Crystal, Symmetry, Method, Remark, Relative total energy (P-4m2 phase taken as zero) [meV atom⁻¹]
hafnium tin oxide HfSnO₄, "P2₁/c, no. 14", DFT-PBEsol, doubtful: it includes the strain energy of another functional's geometry, -41.89
M-yttrium tantalate, -, rev-vdW-DF2, doubtful: it includes the strain energy of another functional's geometry, -205.4
M-type LuTaO4, C2/c, DFT-PBE, -, -192.7
AlTaO4, P2/c, DFT-PBEsol, -, -190.6
scandium tantalate (ScTaO₄), "C2/c, no. 15", MS2, doubtful: it includes the strain energy of another functional's geometry, -105.5
ordered Hf₀.₅Zr₀.₅S₂, "I4₁/a, no. 88", DFT-PBEsol, -, -5.76
ordered Cd₀.₅Zn₀.₅Se, "R3m, no. 160", PET-OMat-S (machine-learned potential), -, 10.86
Hg2SeTe, P3m1, DFT (r2SCAN), -, 9.14
ordered Mg₀.₅Zn₀.₅O, "P3m1, no. 156", DFT (r2SCAN), doubtful: it includes the strain energy of another functional's geometry, -17.64